Within r2SCAN+rVV10, AgNb2Te4 (Pm, no. 6) is found to have a magnetic moment per atom of 0.00 μ_B/atom.

Y3U2O10 (C2/m, no. 12) was studied in r2SCAN+U (remark: the magnetic order is undecided), where its magnetic moment per atom equals 0.07 μ_B/atom.

Within r2SCAN meta-GGA, a neutral La vacancy in LaO(O2) (Cmcm, no. 63) (La-rich) is found to have an E_form of 12.73 eV.

Within r2SCAN+rVV10, Be3As2 (Ia-3, no. 206) (spin-paired calculation) is found to have a mean atomic volume of 14.8 A^3/atom.

As measured, ZnSb (Pbca) has a formation enthalpy of -3.5 kcal/mol, or -0.0759 eV/atom (298 K). Within r2SCAN+rVV10, orthorhombic ZnSb is found to have a formation energy of -0.06 eV atom⁻¹.

Within r2SCANh, Sr2AgO3 (Immm, no. 71) is found to have a mean atomic volume of 15.6 A^3/atom.

The (211) surface of Ca16Ge15SiO48 (P-1) was studied in r2SCAN meta-GGA, where its surface energy γ equals 1.36 J m⁻².

CsCuZrSe3 (Cmcm, no. 63) was studied in r2SCAN+rVV10, where its static dielectric constant for point-charge screening equals 50.9.